Simulation summary

Q: What does PET-OMat-S (machine-learned potential) give for W5Mo7 (P2/m) (+2% biaxial strain in the (001) plane)?
A: The cell volume per atom is 16 Å3/atom.

Q: What does r2SCAN give for ZrTiGe2O8 (I-4) (under biaxial strain of -1.2% in the (001) plane)?
A: The cell volume per atom is 10 Å3/atom.

Q: What does PBEsol give for InAl2B2Sb4As (Imm2)?
A: The cell volume per atom is 24 Å3/atom.

Task: estimate the r2SCAN result for BaFeNiP2O8 (R3).
Answer: a-axis length 4.834 Å, c-axis length 23.36 Å, ρ 4.655 g cm⁻³ and average nearest-neighbor distance 1.722 Å

Q: What does PBEsol give for Ba2Bi2O7 (C2/m)?
A: The cell volume per atom is 21 Å3/atom.

Task: estimate the PBEsol result for MnAu2Ag6 (P-1) (+1% uniaxial strain along [100]).
Answer: longest Au bond length in the first coordination shell 2.930 Å and average strain perpendicular to the loading direction -0.404 %

Q: What does MACE-MPA-0 (machine-learned potential) give for Fe4Sb5O13 (P-1) (remark: not the ground state; without LO-TO splitting)?
A: The highest phonon wavenumber at q = 0 (without LO–TO splitting) is 650 cm-1.

Task: estimate the SevenNet-l3i5 (machine-learned potential) result for Ba2AgCuTe2F2 (P-4m2) (remark: without LO-TO splitting).
Answer: highest phonon wavenumber at q = 0 (without LO–TO splitting) 228 cm-1

Q: What does r2SCAN give for CaZnSi (P-6m2)?
A: The compression modulus is 60 GPa.

Task: estimate the HSE06 result for Cu2GaMnSe4 (C2).
Answer: maximum local spin moment 4.281 Bohr magnetons

Q: What does MACE-MPA-0 (machine-learned potential) give for FePdNi2N (P4/mmm)?
A: The compression modulus is 178 GPa.

Task: estimate the HSE12 result for Ta2Re (I4/mmm).
Answer: compression modulus 273 GPa

Task: estimate the PBEsol result for Hf2IrRhCo2Ga2 (P-4m2).
Answer: cell volume per atom 14 Å3/atom

Q: What does PBEsol give for MoCo3 (P4/mmm) (remark: doubtful)?
A: The density of states N(E) averaged over approximately EF ± 0.2 eV is 1.097 states/eV per atom.

Q: What does PBEsol+DMFT give for Fe2Co3Ga (P-3m1)?
A: The maximum dynamically screened moment of a d shell in the paramagnetic state is 2.512 Bohr magnetons and the maximum equal-time d-shell moment is 2.732 Bohr magnetons.

Task: estimate the r2SCAN result for Ni2AuAl (P4/mmm).
Answer: ΔEf -0.3 eV atom⁻¹